DFT results

[GGA-PBE] Cd7S5Se2 [R3m], neutral Se-on-S antisite (SeS) (site 1 of 5), 42-atom simulation cell: mean outward shift of the defect site's first shell of neighbours = 0.085 Å, largest shift of a host atom = 0.087 Å
[GGA-PBE] FeCsSe2 [Immm], neutral Se vacancy defect (VSe) (2-fold site), 32-atom simulation cell: mean outward shift of the defect site's first shell of neighbours = 0.335 Å, largest shift of a host atom = 0.453 Å
[GGA-PBE] Pb5S4Se [C2/m], neutral Pb vacancy defect (VPb) (next to 5 S and 1 Se), 30-atom simulation cell: mean outward shift of the defect site's first shell of neighbours = 0.148 Å, largest shift of a host atom = 0.212 Å
[GGA-PBEsol] ScGaO3 [R32], neutral Ga-on-Sc antisite (GaSc), 40-atom simulation cell: mean outward shift of the defect site's first shell of neighbours = -0.069 Å, largest shift of a host atom = 0.109 Å
[GGA-PBE] Ga5In2As7 [P1], neutral In-on-As antisite (InAs) (site 2 of 7), 28-atom simulation cell: mean outward shift of the defect site's first shell of neighbours = 0.110 Å, largest shift of a host atom = 0.152 Å
[GGA-PBEsol] AlCuAg [Imm2], neutral Al vacancy defect (VAl), 27-atom simulation cell: mean outward shift of the defect site's first shell of neighbours = -0.074 Å, largest shift of a host atom = 0.304 Å
[GGA-PBE] HgZn7S6Se2 [Cm], neutral S vacancy (site 6 of 6), 32-atom cell: mean outward shift of the defect site's first shell of neighbours = -0.056 Å, largest shift of a host atom = 0.708 Å
[GGA-PBEsol] ZnHgMgTe3 [P3m1], neutral Mg-on-Zn antisite (MgZn), 24-atom simulation cell: mean outward shift of the defect site's first shell of neighbours = 0.106 Å, largest shift of a host atom = 0.110 Å
[r²SCAN] PbPd2Y2 [P4/mbm], neutral Pb vacancy defect (VPb), 30-atom simulation cell: mean outward shift of the defect site's first shell of neighbours = -0.011 Å, largest shift of a host atom = 0.108 Å
[GGA-PBE] NbVC2 [R-3m], neutral C vacancy defect (Va_{C}), 28-atom simulation cell: mean outward shift of the defect site's first shell of neighbours = 0.129 Å, largest shift of a host atom = 0.170 Å
[r²SCAN] Ta4N5 [I4/m], neutral N vacancy defect (VN) (5-fold site), 36-atom simulation cell: mean outward shift of the defect site's first shell of neighbours = -0.044 Å, largest shift of a host atom = 0.176 Å
[GGA-PBEsol] SnTiPb2O6 [I4mm], neutral Pb vacancy defect (VPb), 30-atom simulation cell: mean outward shift of the defect site's first shell of neighbours = 0.075 Å, largest shift of a host atom = 0.160 Å
[GGA-PBEsol] AlIrCu [Pmmm], neutral Ir vacancy defect (VIr), 24-atom simulation cell: mean outward shift of the defect site's first shell of neighbours = -0.047 Å, largest shift of a host atom = 0.061 Å
[GGA-PBEsol] AlBN2 [P3m1], neutral N vacancy defect (VN) (next to 1 Al and 3 B), 36-atom simulation cell: mean outward shift of the defect site's first shell of neighbours = 0.125 Å, largest shift of a host atom = 0.574 Å
[GGA-PBE] AlHf2VO8 [I-4], neutral V-on-Hf antisite (site 1 of 2), 24-atom cell: mean outward shift of the defect site's first shell of neighbours = -0.048 Å, largest shift of a host atom = 0.210 Å
[GGA-PBEsol] Al2CTe [R3m], neutral Al vacancy defect (VAl) (4-fold site), 28-atom simulation cell: mean outward shift of the defect site's first shell of neighbours = 0.248 Å, largest shift of a host atom = 0.248 Å